Computed values

Within r2SCAN, YRu2Ga2C (space group P4/mmm, no. 123) is found to have a 4d orbital population per Y atom (occupied states) of 2.0, an occupied Y 4d band center relative to the Fermi level of -3.03 eV, a 4d orbital population per Ru atom (occupied states) of 7.1, an occupied Ru 4d band center relative to the Fermi level of -3.23 eV, a 4s orbital population per Ga atom (occupied states) of 1.0 and an occupied Ga 4s band center relative to the Fermi level of -7.71 eV.
Within r2SCAN, Ag2SeCl (space group P2_1/c, no. 14) is found to have a 4d orbital population per Ag atom (occupied states) of 9.8, an Ag 4d-band center vs. VBM (occupied states) of -3.59 eV, a 4p orbital population per Se atom (occupied states) of 4.5, a Se 4p-band center vs. VBM (occupied states) of -3.46 eV, a 3p orbital population per Cl atom (occupied states) of 5.6 and a Cl 3p-band center vs. VBM (occupied states) of -3.94 eV.
SeF (space group P1, no. 1) was studied in r2SCAN+rVV10, where its 4p orbital population per Se atom (occupied states) equals 3.3, its Se 4p-band center vs. VBM (occupied states) equals -3.07 eV, its 2p orbital population per F atom (occupied states) equals 5.3 and its F 2p-band center vs. VBM (occupied states) equals -5.53 eV.
Ca4YMg5 (space group P4/mmm) was studied in r2SCAN, where its 4d orbital population per Y atom (occupied states) equals 2.6 and its occupied Y 4d band center relative to the Fermi level equals -1.03 eV.
Within r2SCAN+rVV10, Mn3GeS7 (space group P1, no. 1) is found to have a 3d orbital population per Mn atom (occupied states) of 5.3, a Mn 3d-band center vs. VBM (occupied states) of -3.32 eV, a 4s orbital population per Ge atom (occupied states) of 1.2, a Ge 4s-band center vs. VBM (occupied states) of -10.12 eV, a 4p orbital population per Ge atom (occupied states) of 2.2 and a 3p orbital population per S atom (occupied states) of 4.6.
zircon ThGeO4 was studied in r2SCAN, where its 4p orbital population per Ge atom (occupied states) equals 0.9, its Ge 4p-band center vs. VBM (occupied states) equals -3.56 eV, its 2p orbital population per O atom (occupied states) equals 4.9 and its O 2p-band center vs. VBM (occupied states) equals -1.85 eV.
ScTi2TaN4 (space group P2/m) was studied in r2SCAN, where its 2p orbital population per N atom (occupied states) equals 4.2 and its occupied N 2p band center relative to the Fermi level equals -5.61 eV.
Within r2SCAN+rVV10, Cs4AgAuAs2 (space group C2/m, no. 12) is found to have a 5p orbital population per Cs atom (occupied states) of 6.0, a Cs 5p-band center vs. VBM (occupied states) of -9.86 eV, a 4d orbital population per Ag atom (occupied states) of 9.8, an Ag 4d-band center vs. VBM (occupied states) of -4.23 eV, a 5d orbital population per Au atom (occupied states) of 9.7 and an Au 5d-band center vs. VBM (occupied states) of -3.79 eV.